DFT results

bare Cu(111) versus amorphous SiO2 with 4.1 OH per nm², initial uptake of HfCl4 after the inhibitor benzotriazole (100 Pa; a full layer wherever it stays), precursor at 10 Pa
functional: transition-state theory on r²SCAN+rVV10 (no better than guessing on published processes)
remark: this method missed its lab check on sticking probabilities; first steps on ideal surfaces, not a film's selectivity; one patch of a glass that a learned potential made; the limits are for a further step that takes 1 s or no time; the slab has a lower form; this approach missed its lab check on selectivity; uptake on Cu(111) is rough; uptake on SiO2 may be too low
lower limit of log10 of the uptake rate on Cu(111) over that on SiO2 (150 °C): -39.0
lower limit of log10 of the uptake rate on Cu(111) over that on SiO2 (250 °C): -32.9
lower limit of log10 of the uptake rate on Cu(111) over that on SiO2 (350 °C): -29.6
upper limit of log10 of the uptake rate on Cu(111) over that on SiO2 (150 °C): -26.6
upper limit of log10 of the uptake rate on Cu(111) over that on SiO2 (250 °C): -20.5
upper limit of log10 of the uptake rate on Cu(111) over that on SiO2 (350 °C): -17.2